MgSn(CO3)2 (space group R-3, rhombohedral) | r2SCAN | number of 2p electrons per oxygen atom in filled states 4.8 | mean energy of the filled oxygen 2p states measured from the valence band edge -4.14 eV
SmZn2 (space group Imma) | r2SCAN | principal EFG component Vzz at the Zn site 3.41 ×10²¹ V/m² | EFG asymmetry parameter η at the Zn site 0.17 | magnitude of the Zn quadrupole coupling constant 10.1 MHz | highest nuclear quadrupole resonance frequency of zinc 3.00 MHz
intermetallic Ba2CdBi2 (space group Ibam, orthorhombic) | r2SCAN+rVV10 | ΔE_hull 6 meV atom⁻¹ | cohesive energy of the solid 3.12 eV/atom | volumetric mass density 6.80 g/cc | formation energy E_f calculated with spin–orbit coupling (SOC) -0.935 eV/atom
ScIrSn2 (space group Cmcm) | r2SCAN | colour parameter L* 78 | CIELAB a* (+ red, − green) 2 | CIELAB b* 4 | colour coordinate C* (CIELAB) 4
PbAc2I2 (space group R-3m) | r2SCAN+rVV10 | hole effective mass in the ab plane 1.1 m_e | c-axis hole effective mass 12 m_e
intermetallic Pd5In2 (space group Pnma, orthorhombic) | r2SCAN | mean Bader charge on palladium atoms -0.32 e | mean Bader charge on indium atoms 0.80 e
Rb2PbGe2S6 (space group C2/c, monoclinic) | r2SCAN+rVV10 | formation enthalpy -0.89 eV/atom
K3Mn2S4 (space group C2/c) | r2SCAN+rVV10 | computed Eg 0.00 eV
Er3Pd7P4 (erbium palladium phosphide) (space group C2/m, monoclinic) | r2SCAN | volume 16.3 Å3/atom
Mg3Cd (space group P63/mmc) | r2SCAN | dNN(Mg–Cd) 3.07 angstrom
Cu2CoSiS4 (space group I-42m, tetragonal) | r2SCAN shifted to the HSE06 gap | long-wavelength limit of the optical refractive index n∞ 2.66 | high-frequency relative permittivity 7.06 | real part of the complex refractive index at 589 nm 3.02 | birefringence in the long-wavelength limit 0.080 | Δn at 589 nm 0.114 | E_onset (direct absorption, α = 1/μm) 2.29 eV
CaAu3Zn2 (space group Cmcm) | r2SCAN | spectral width of the hyperbolic regime 0.00 eV | mean interband ε″ (800–2500 nm) 39
intermetallic Au2GaAl6 (space group Immm, orthorhombic) | r2SCAN | formation enthalpy -0.33 eV/atom
Y2FeSi4 (space group Amm2) | r2SCAN | volume 18.1 Å3/atom
GaRhO3 (space group R-3) | r2SCAN | modulus of rigidity 92.0 GPa | Young modulus 244 GPa | Poisson's ratio (μ) 0.33 | volumetric mass density 7.19 g/cc | inverse volume compressibility 234 GPa | universal anisotropy 0.94
CdMnSnCl6 (cadmium manganese tin chloride) (space group P-31c, trigonal) | r2SCAN+U+rVV10 | total magnetic moment per atom 0.00 Bohr magnetons per atom
MgPt9Al2 (space group P4/mmm) | r2SCAN | volume 14.9 Å3/atom
intermetallic SrCu4Al2 (space group I4/mcm, tetragonal) | r2SCAN | R at λ = 450 nm 48 % | R at λ = 550 nm 45 % | R at λ = 633 nm 55 % | R at λ = 650 nm 60 %
C10H11N3O2 (space group P-1) | r2SCAN+rVV10 shifted to the HSE06 gap | long-wavelength limit of the optical refractive index n∞ 1.84 | high-frequency relative permittivity 3.38 | real part of the complex refractive index at 589 nm 1.96 | birefringence in the long-wavelength limit 0.582 | Δn at 589 nm 0.688 | E_onset (direct absorption, α = 1/μm) 2.65 eV
AgPuS2 (space group P21/m) | r2SCAN shifted to the HSE06 gap | refractive index at 589 nm nearly normal to the bc plane 2.40 | refractive index at 9° from [001] at a wavelength of 589 nm 2.63 | refractive index along the b axis at 589 nm 2.71
HgTaS2 (mercury tantalum sulfide) (space group R-3m, rhombohedral) | r2SCAN+rVV10 | imaginary part of the interband dielectric function at 3 eV 5.9 | imaginary part of the interband dielectric function at 5 eV 7.0
Ti4C3N (space group Pm-3m, cubic) | r2SCAN | unscreened free-electron (Drude) plasma energy 4.82 eV | lowest volume plasmon energy Ep 12.13 eV | absorptance averaged over the solar spectrum in the opaque limit 52 % | daylight transmittance of a 10 nm film 34 % | mean interband ε″ (800–2500 nm) 16
dihafnium silicide (space group I4/mcm, tetragonal) | r2SCAN | bulk resistivity times mean free path along the axis where the product is largest 31.3 ×10⁻¹⁶ Ω m²
intermetallic MgCu5Ga2 (space group P4/mmm, tetragonal) | r2SCAN | abs. cross section per particle volume (small sphere in water, 400–700 nm) 20 μm²/μm³ | abs. cross section per particle volume (small sphere in water, 700–1350 nm) 1.8 μm²/μm³